DFT results

Si₂H₆* → SiH₃SiH₂* + H* on Mo(110) precovered with 10.7 F/nm² (1.12 nm² surface supercell) was studied in RPBE//rev-vdW-DF2 (remark: the layer rearranges into a higher form than its reference, and a lower one may exist; an adsorbed state may be short-lived; it may split as it lands; the layer has a lower arrangement that the search missed; the reactant is unbound in this method, so this means little), where its activation barrier relative to the adsorbed reactant equals 0.15 eV.
Si on Hf's site in a stack of amorphous HfO2 between TiN(001) electrodes with 5.2 more O per nm² (3.1 Å from the electrode's outer plane at interface 1, in the amorphous HfO2, at a site bonded to 1 N + 7 O, 8.6×10¹³ per cm²) was studied in HSE06 (remark: one site in one model; the defect moves or rebonds away from this site; only its sign was checked against measurements), where its electron barrier shift (positive for an increase in effective work function) equals -0.18 eV.
rock salt AlN with Zn on 4.17% of the cation sites and Hf on 4.17% of the cation sites (stress-free, one quasi-random Al44Zn2Hf2N48 cell) was studied in PBEsol (remark: the same calculation in r2SCAN+rVV10 missed its lab check), where its total energy difference with respect to the wurtzite phase equals 219.7 meV per formula unit.
Within PBEsol, the band of the Si-O stretch of OH bonded to Si (mixed with the motion of the slab's own bonds; bend of OH bonded to Si; the higher in wavenumber of 2 such; 3 modes per cell) at the reacting site after the step O-H* + O-MoCl4* → (O)2MoCl3* + HCl (earlier: MoCl5 binds at O-H and loses Cl as HCl) on amorphous SiO₂ surface carrying 4.1 × 10¹⁴ OH/cm² (1.5 nm² supercell) (remark: one small patch, and a learned potential made the glass; the product may have lower forms) is found to have a bond length averaged over the stretching bonds of 1.618 angstrom.
Within r2SCAN+rVV10, the etch step HF(g) → F (on 1 Ga) + H (on 1 O) (HF splitting its H-F bond, starting over Ga and O) on a-InGaZnO₄, surface OH number density = 6.9 per nm² (surface unit cell of 1.16 nm²) (remark: not checked against measurements; one patch of a glass that a learned potential made; the surface is metastable, as it has a lower form) is found to have an initial-state adsorption energy E_ads (negative values indicate binding) of -0.82 eV and a reaction energy relative to the separated reactants of -0.97 eV.
An O atom (bonded to 1 In and 3 Zn; 3.28 Å from the defect) at an O vacancy holding one H (charge +1; as H on metal; the missing O was bonded to 1 In, 1 Ga and 1 Zn; nearest metals Ga at 1.9 Å, Zn at 2.3 Å, In at 2.6 Å, Zn at 3.0 Å and In at 3.5 Å) in amorphous In-Ga-Zn-O (In:Ga:Zn = 4:2:3) was studied in HSE06 on r2SCAN geometries (remark: such values missed their lab check; a learned potential made the glass), where its ¹⁷O C_Q equals -0.93 MHz.
Within ωB97X-D3(BJ), gaseous Te(iPr)2 (name: diisopropyltellurium) is found to have a Te–C interatomic distance (central atom to ligand) of 2.142 angstrom and a ∠C–Te–C of 98 degrees.
Within LAK on r2SCAN geometries, the O atom (of those within 4 Å) whose 1s level changes most at an O vacancy (charge 0) in amorphous In-Ga-Zn-O (In:Ga:Zn = 2:1:2) (remark: such values missed their lab check; a learned potential made the glass; some sites may ionize in a larger cell) is found to have a mean abs(C_Q) of ¹⁷O over 16 sites of 3.20 MHz, a 16-site minimum of the magnitude of C_Q = eQV_zz/h for O-17 of 0.63 MHz, a maximum magnitude of the ¹⁷O quadrupolar coupling constant C_Q over 16 sites of 4.85 MHz, a 1σ variation over 16 sites in the unsigned ¹⁷O NMR quadrupolar coupling C_Q of 1.25 MHz, a mean magnitude of the ¹⁷O quadrupolar coupling constant C_Q over the 4 sites coordinated by 2 Ga and 1 Zn of 4.11 MHz and a mean magnitude of the ¹⁷O quadrupolar coupling constant C_Q over the 4 sites coordinated by 2 In and 2 Zn of 2.79 MHz.